Computed values

compound, space group, case, method, remark, result
orthorhombic CaMgAsI, "Pmm2, no. 25", -, PBEsol, -, lattice parameter along the a axis 4.500 Å; lattice parameter b 4.709 Å; lattice parameter c 6.749 Å; ρ 3.091 g/cm³; average nearest-neighbor distance 2.719 Å; average distance between I and its 4 nearest neighbours 3.097 Å
Sb2Se2Te, -, "2D form, parallel bilayer, Se-on-Te stacking", PBE+D3(BJ), -, lattice parameter along the a axis 4.078 Å; average nearest-neighbor distance 2.904 Å; thickness between the outermost atoms 17.58 Å; centre-to-centre interlayer spacing 10.59 Å
rhombohedral HfSnCO, "R3m, no. 160", -, LAK, doubtful, hole eff. mass (directional harmonic avg.) 0.468 m0
orthorhombic SbAsS2I2, "Pmc2_1, no. 26", 4:4 superlattice, PBE+D3(BJ), -, ρ 5.139 g/cm³; average nearest-neighbor distance 2.610 Å; lattice parameter along the a axis 3.941 Å; lattice parameter b 20.10 Å; lattice parameter c 8.398 Å; average distance between Sb and its 3 nearest neighbours 2.617 Å
InGaNAs, Pmm2, -, MACE-MPA-0 (machine-learned potential), doubtful: it relaxed to a cell whose proportions differ from the given one's by over 8%, volume 19 A^3/atom
trigonal VMoSSeTe2, "P3m1, no. 156", 2:2 superlattice, PBE+D3(BJ), -, electronic DOS in a window of about ±0.4 eV centered on the Fermi energy 0.346 states/eV per atom; spin polarization near the Fermi level -23.52 %; max. atomic spin moment m_s 0.697 μB
tetragonal ZrNbHfCN2, "P4/mmm, no. 123", 1:1 superlattice, PET-OMat-S (machine-learned potential), -, bulk modulus B 249 GPa
tetragonal In2GaAs3, "I-4m2, no. 119", -, PBE, -, volume 28 A^3/atom
monoclinic SnPtS2SeTe, "Pm, no. 6", 1:1 superlattice, PBEsol, -, enthalpy of formation -0.4 eV atom⁻¹
rhombohedral MoTeSe, "R3m, no. 160", -, PET-MAD-S 1.6+D3(BJ) (machine-learned potential), -, bulk modulus B 45 GPa
InTe, -, "sheet, two layers, turned 180°, Te over Te", LDA, -, adhesion energy between the two layers 0.069 J/m^2
monoclinic Al2Ga2P2AsSb, "Cm, no. 8", 4:4 superlattice, PBEsol, -, average distance between Ga and its 4 nearest neighbours 2.459 Å; average distance between Al and its 4 nearest neighbours 2.466 Å